Compound; Symmetry; Case; Functional; Remark; Result
transition state for the gas-phase protolysis reaction MoOCl2F2 + HF → MoOClF3 + HCl; -; singlet reaction channel; ωB97X-D3(BJ); -; "bond-forming H···Cl distance 1.58 angstrom; H–Cl Mayer bond order (forming bond) 0.46"
w-AlN; -; N_i-N_i, charge +1, spin 1/2, about C1 symmetry, nucleus: N with 2 N at 1.34 to 1.39 Å and 1 Al at 1.78 Å, part of the defect, 1.34 Å from the atom with the most spin; HSE06 hybrid DFT; -; "¹⁴N isotropic hyperfine coupling constant 20.5 MHz; ¹⁴N anisotropic hyperfine constant b (A∥ = a + 2b) 19.8 MHz; e²Qq/h (¹⁴N) 4.68 MHz; η_EFG 0.46; ∫(ρ↑ − ρ↓) dV over the atom's Voronoi cell 0.321 electrons; s-orbital spin population in the atom's PAW sphere 0.011 electrons"
slab model of the orthorhombic Pca21 HfO2 (010) surface (free-standing, 6 cation layers); -; polar axis: c, adsorbates: none; PBEsol on r2SCAN+rVV10 geometries; "not checked against measurements; it may have no barrier to the lower form; only metastable"; "E_surf (mean of both faces) 1.92 J/m²; relative energy with the bulk monoclinic (P21/c) phase set to zero 584.5 meV per cation; magnitude of the vacuum-level step across the film 0.00 eV"
ordered Hf0.5Zr0.5O2; Pc; F_O-Al_Zr, polar orthorhombic phase, Hf and Zr in alternate (001) planes, charge +1, spin 1/2, on the O site with 2 Hf and 1 Zr at a mean 2.11 Å, about C1 symmetry, nucleus: Al with 5 O at 1.87 to 1.97 Å, part of the defect, 1.89 Å from the atom with the most spin; r2SCAN on HSE06 geometries; "a lower, rearranged state exists; the isotropic part lacks core polarization"; "isotropic ²⁷Al HFCC -30.9 MHz; ²⁷Al dipolar hyperfine coupling b (A_∥ = a_iso + 2b) 0.70 MHz"
a-In–Ga–Zn–O with cation ratio In:Ga:Zn = 5:1:3; -; "Ga atom (with a share of the trapped electrons; neighbours O at 1.88, 1.95 and 1.97 Å; nearest metal In at 2.64 Å; 4.63 Å from the defect) at interstitial H (charge -1; as a hydroxyl; nearest metals Zn at 2.6 Å, Zn at 2.6 Å, In at 2.6 Å, In at 2.6 Å and Ga at 2.7 Å)"; r2SCAN meta-GGA; "such values missed their lab check; a learned potential made the glass; metals trap two of the electrons, and in HSE06 such forms are almost never as stable as charge +1; includes a lasting rearrangement of the glass"; "⁷¹Ga QCC (C_Q) -20.5 MHz; quadrupolar asymmetry 0.31"
Al(N(CH3)2)3 adsorbed on Al/Ni-terminated NiAl(110) precovered with 4.3 N(CH3)2 per nm²; -; 1.64 nm² of surface per periodic cell; rev-vdW-DF2; the search may have missed a lower arrangement of the layer; "net atoms-in-molecules (AIM) charge of the adsorbate 0.01 e; work function shift upon adsorption -0.04 eV; largest harmonic frequency of the adsorbed species 2999 cm-1"
reaction Cu(P(CH3)3)Cp(g) + 1/3 NH3(g) → Cu(s) + CpH(g) + P(CH3)3(g) + 1/6 N2(g); -; -; rev-vdW-DF2; this method missed its lab check, putting depositions too far uphill; "electronic energy change of the reaction, ΔE -0.08 eV; free energy change of the reaction at 200 °C, 1 bar of each gas -0.66 eV; free energy change of the reaction at 300 °C, 1 bar of each gas -0.76 eV; free energy change of the reaction at 400 °C, 1 bar of each gas -0.86 eV"
the reaction TiF4* → TiF3* + F* on Al-terminated Al3Ti(110) precovered with 15.0 F per nm²; -; 1.4 nm² cell; r2SCAN+rVV10//rev-vdW-DF2; "the same calculation in rev-vdW-DF2 missed its lab check on clean surfaces' barriers; the layer has a lower arrangement that the search missed; the surface itself rearranges; the layer rearranges into a higher form than its reference, and a lower one may exist; may include a further rebuilding of the surface; a lower path, on which other bonds change too, may exist; only an estimate, as no saddle converged; it binds differently on the clean surface"; ΔΔE_TS (covered − clean, each vs. gas phase) 3.66 eV
a shorted capacitor of wurtzite Al0.67Sc0.33N (0001) between Ru(0001) electrodes; -; 8 cation planes thick, ordered alloy with zigzag chains of the rarer cation, hcp Ru strained to fit the film, abrupt single-domain model, with 1/3 N removed for each outermost cation at its top interface, polarized toward the top interface, at the interface that the polarization points toward; r2SCAN+rVV10; not checked against measurements; "d(outermost film cations–first electrode plane) 2.33 angstrom; buckling of the first electrode layer 0.19 angstrom; total Bader charge in the interface-side half of the electrode slab -6.63 e/nm²; average atoms-in-molecules (AIM) charge q(N) of the film's outermost nitrogen -2.23 e; maximum vertical offset Δz of the film's N from its outermost cations (positive toward the electrode) -0.56 angstrom"
β-Si3N4(0001) surface with 6.0 OH and 6.0 NH groups per nm²; -; "C atom (in C12H33N4Zr; bonded to 3 H and C; C-C 1.51 Å) of reacted Zr(NEtMe)4 (turned into C12H33N4Zr (with H from the slab, on O)), surface coverage 0.67 nm⁻²"; PBEsol ΔSCF on r2SCAN+rVV10 geometries; "not checked against measurements; the surface is metastable, as it has a lower form; other products may be lower"; C 1s core-level shift (CLS) relative to C bonded to 3 H and C in gas-phase Zr(NEtMe)4 0.53 eV
V_O defect in amorphous In-Sn-Zn oxide, In/Sn/Zn = 4/1/1; -; avg. over sites; DD-PBE0 + transition-state theory with r2SCAN prefactors; "a learned potential made the glass; not checked against measurements; only 5 of 24 sites gave a value; in r2SCAN it would probably ionise first at most sites; a larger cell would probably lower r2SCAN's barrier at most sites"; "log10 rate constant (s⁻¹) at 100 °C for the lowest-barrier vacancy migration step, q = 0 -11.1; log10 rate constant (s⁻¹) at 250 °C for the lowest-barrier vacancy migration step, q = 0 -3.9; log10 rate constant (s⁻¹) at 400 °C for the lowest-barrier vacancy migration step, q = 0 0.1"
corundum (Al2O3); -; Zn_Al-Zn_Al, lowest-energy structure taken separately for each charge; r2SCAN meta-GGA; "its two charges lie on unlike sites or axes; not checked against measurements"; "acceptor level (−1/0) above E_v 0.67 eV; linear pressure coefficient of ε(0/-1) − E_VBM 5 meV/GPa; rate of change with pressure of E_C − E_T for the (0/-1) level 45 meV/GPa"
amorphous In-Ga-Zn oxide (In:Ga:Zn = 2:1:1); -; "O atom (bonded to 3 In and 1 Zn; 2.78 Å from the defect) at an O vacancy (charge +2; the missing O was bonded to 2 In, 1 Ga and 1 Zn; nearest metals In at 2.1 Å, Ga at 2.4 Å, In at 2.7 Å, Zn at 2.7 Å and In at 3.5 Å)"; r2SCAN meta-GGA; "such values missed their lab check; a learned potential made the glass; the sign means little, as η is near 1"; "¹⁷O quadrupolar coupling constant C_Q 1.94 MHz; quadrupolar asymmetry 0.97"
monoclinic Ga2O3; -; point defect P_O, at the O site with 3 Ga neighbors (average distance 1.91 Å), spin moment 0 μB in the +3 charge state and 1 μB in the +2 charge state, with the +3 charge state in a metastable structure; r2SCAN meta-GGA; "it has rearranged away from the named sites; one charge is never the lowest (negative U); such values missed their lab check"; "relaxation energy in charge state +3, from the equilibrium geometry of charge state +2 2.14 eV; dimensionless Huang–Rhys coupling constant S for the defect relaxing in charge state +3 from its charge +2 geometry 33; energy of the effective phonon mode at charge +3, 1D configuration coordinate for the +3/+2 transition 63 meV; energy of the effective phonon mode at charge +2, 1D configuration coordinate for the +3/+2 transition 34 meV"
thermal ALD of TiSi2 on Si-terminated C49-TiSi2(021) (axes a < c < b) from TiCpCl3, then SiH3Cl; -; doses: 10 Pa for 2 s then 100 Pa for 10 s, with 5 s purges; a mean-field microkinetic model on rev-vdW-DF2 (worse than guessing on published processes); "this model missed its lab check; the model has no sink for the precursor's carbon, so any that stays limits growth; saturation is unsure, as dense layers rebuild the surface; no growth of TiSi2, with solid SiC favoured; that may be false, as this functional puts deposition too far uphill"; "net Si GPC at 300 °C 0.00 atoms/nm²; net Ti GPC at 300 °C 0.00 atoms/nm²; net Si GPC at 400 °C 0.00 atoms/nm²; net Ti GPC at 400 °C 0.00 atoms/nm²"
OsAl; Pm-3m; Si migration by the vacancy mechanism, on Al's site, paired with a vacancy of Al; r2SCAN meta-GGA; "not checked against measurements; in the lowest pair an atom of Os has filled the Al vacancy and left its own site empty"; solute–vacancy binding enthalpy at 0 K (positive when the pair is bound) -0.01 eV
ZrB2; P6/mmm; point defect Si_B, Δμ_i ≤ 0 and vacancy E_f ≥ 0 as the only bounds on the rich limits, no limits from other compounds; optB86b-vdW on r2SCAN geometries; "not checked against measurements; may not be converged with the cell's size"; "Si impurity formation energy in the Zr-rich limit, referenced to bulk Si 0.60 eV; Si impurity formation energy in the B-rich limit, referenced to bulk Si 2.17 eV"
monoclinic (P21/c) HfO2 with Sr on 6.25% of the cation sites and W on 6.25% of the cation sites; -; stress-free, one quasi-random Hf28Sr2W2O64 cell; r2SCAN+rVV10; not checked against measurements; E − E_Pca2_1 -23.9 meV per formula unit
amorphous Ga-Zn-O with Ga:Zn = 1:5; -; "O atom (of those within 4 Å) whose 1s level changes most at an O vacancy holding one H (charge -1; with two electrons trapped on metals)"; r2SCAN meta-GGA; "such values missed their lab check; a learned potential made the glass; some sites may ionize in a larger cell; some sites aren't minima in HSE06; most sites are probably less stable than at charge +1"; ¹⁷O NQCC magnitude abs(C_Q), averaged over the 7 sites where it is bonded to 4 Zn 2.01 MHz
Re(C7H15O2)O3(s) (C7H15O2 = COC(C)(C)C(C)(C)[O-], SMILES); -; molecular crystal, orthorhombic, Pbca, Z = 8; r2SCAN-D4//rev-vdW-DF2; the same calculation in rev-vdW-DF2 missed its lab check on differences between like compounds; "E_sub (no ZPE or thermal corrections) 108.3 kJ/mol; heat of sublimation at 298 K (approximated as static energy − 2RT) 103.4 kJ/mol; D4 dispersion contribution to the static sublimation energy 52.4 kJ/mol"
amorphous Ga-Zn oxide (Ga:Zn = 5:1); -; "Ga atom (neighbours O at 1.87, 1.88, 1.90 and 1.92 Å; nearest metal Ga at 2.94 Å; 2.16 Å from the defect) at an O vacancy (charge +2; the missing O was bonded to 3 Ga; nearest metals Ga at 1.9 Å, Ga at 2.2 Å, Ga at 2.3 Å, Ga at 3.0 Å and Ga at 3.5 Å)"; LAK ΔSCF on r2SCAN geometries; "not checked against measurements; a learned potential made the glass; without the cell's charged background, about 0.2 eV higher per unit of positive charge"; E_B(Ga 2p) − ⟨E_B(Ga 2p, defect-free film)⟩ 0.56 eV
interstitial oxygen just below the silicon-terminated (10-12) surface of NbSi2; -; weakest-bound of 10 O_ads per cell (9.8 nm⁻²) taken to its lowest-energy site with depth between 2.15 and 4.3 Å, the rest remaining O_ads; rev-vdW-DF2; the layer reconstructs the surface, and other reconstructions may be lower; "lowest of the three O normal-mode frequencies in a rigid host 292 cm-1; O local vibrational mode (LVM) frequency, middle of three, host frozen 343 cm-1; O local vibrational mode (LVM) frequency, highest of three, host frozen 643 cm-1"
the reaction Co(Me-amd)2* + H* → Co(Me-amd)* + HMe-amd* on Co/Si-terminated CoSi(100) precovered with 10.2 H per nm²; -; 1.56 nm² cell, HMe-amd: N,N'-dimethylacetamidine, Me-amd: N,N'-dimethylacetamidinate; optB88-vdW//rev-vdW-DF2; "the same calculation in rev-vdW-DF2 missed its lab check on clean surfaces' barriers; the clean surface was searched harder than the layer; DFT didn't follow the whole path; the clean surface's cell may differ in width; it binds differently on the clean surface"; ΔΔE_TS (covered − clean, each vs. gas phase) 1.98 eV
scission of the Si-O bond of SiF3-OSi(CH3)3 by water in aqueous medium, with SiF3-OSi(CH3)3 a cluster model of a silylated oxide or low-k film; -; associative mechanism, in pure water, 3 extra water molecules treated explicitly; ωB97M-V/C-PCM//B3LYP-D4; this method missed its lab check; Gibbs energy ΔG of the post-reactive complex relative to the reactants at infinite separation (25 °C) 40.3 kJ/mol
gaseous (SiMe2OMe)2O; -; name: 1,3-dimethoxytetramethyldisiloxane; G0W0@ωB97X-D3(BJ)//ωB97X-D3(BJ); -; "E_B of occupied level 7 (numbered from the HOMO, degenerate levels grouped) 12.6 eV; E_B of occupied level 8 (numbered from the HOMO, degenerate levels grouped) 12.7 eV; E_B of occupied level 9 (numbered from the HOMO, degenerate levels grouped) 13.1 eV; E_B of occupied level 10 (numbered from the HOMO, degenerate levels grouped) 13.4 eV; E_B of occupied level 11 (numbered from the HOMO, degenerate levels grouped) 13.8 eV; E_B of occupied level 12 (numbered from the HOMO, degenerate levels grouped) 14.1 eV"
Nb; Im-3m; B migration by the interstitial mechanism, at the highest saddle for diffusion in three dimensions, B next to 4 Nb; r2SCAN meta-GGA; -; "vibrational quantum of B for the lower of two modes orthogonal to the reaction coordinate (rigid host) 78 meV; higher B vibrational frequency ħω normal to the jump path in a rigid host lattice 78 meV"
unmodified tantalum (110); -; ordered monolayer of the thiol C18H38S (R-SH → RS* + ½ H2, R = octadecyl), molecular coverage 3.72 nm⁻², 2 per periodic cell; rev-vdW-DF2; "this kind of calculation missed its lab check; such changes were mostly too negative"; work function shift relative to the uncoated surface -2.14 eV
Co(acac)3 adsorbed on Si-terminated CoSi2(111) precovered with 16.1 Si per nm²; -; 1.49 nm² cell, acac: acetylacetonate; rev-vdW-DF2; -; "net atoms-in-molecules (AIM) charge of the adsorbate -3.30 e; work function shift upon adsorption -1.46 eV; largest harmonic frequency of the adsorbed species 3111 cm-1"
amorphous Ga-Zn oxide (Ga:Zn = 2:1); -; "O atom (neighbours Ga at 1.86 Å (which has 4 O), Ga at 1.87 Å (4 O), Zn at 1.98 Å (4 O); 2.4 Å from the defect) at an O vacancy (charge +2; the missing O was bonded to 2 Ga and 1 Zn; nearest metals Zn at 1.7 Å, Ga at 2.2 Å, Ga at 2.6 Å, Ga at 3.1 Å and Zn at 3.1 Å)"; LAK ΔSCF on r2SCAN geometries; "not checked against measurements; a learned potential made the glass; includes a lasting rearrangement of the glass; without the cell's charged background, about 0.2 eV higher per unit of positive charge"; E_B(O 1s) − ⟨E_B(O 1s, defect-free film)⟩ 0.61 eV
wurtzite GaN; P63mc; F on N's site next to Ge on Ga's site, net spin 0 μB at charge +3 and 1 μB at charge +2; r2SCAN + one-dimensional multiphonon theory with HSE06 coupling; "one charge is never the lowest (negative U); the pair isn't bound at some charges; one vibration describes it poorly; from an extrapolated curve; near or past the s-wave limit, so it only shows fast capture; such values missed their lab check badly, and real capture can be far faster"; electron capture cross-section σ_n at 300 K via direct multiphonon emission, defect charge q = +3 before capture 4.1e-12 cm²
a-In–Ga–Zn–O with cation ratio In:Ga:Zn = 10:1:1; -; "O atom (bonded to 3 In and 1 Zn; 2.80 Å from the defect) at an O vacancy holding two H (charge +2; as one H on metal and a hydroxyl; the missing O was bonded to 3 In and 1 Ga; nearest metals Ga at 1.8 Å, In at 2.2 Å, In at 2.5 Å, In at 2.8 Å and In at 3.6 Å)"; LAK on r2SCAN geometries; "such values missed their lab check; a learned potential made the glass; includes a lasting rearrangement of the glass"; ¹⁷O quadrupolar coupling constant C_Q 3.35 MHz
hexagonal La2O3; P-3m1; point defect Cu_La, total spin moment of 2 μB in the +2 charge state and 1 μB in the +1 charge state; r2SCAN meta-GGA; "it has rearranged away from the named sites; the same atoms are lower as another defect; one charge would lose its carrier to a band; the host itself traps this carrier about as well; this method missed its lab check"; "double donor level (+1/+2) above E_v -0.06 eV; double donor level (+1/+2) below E_c 4.29 eV"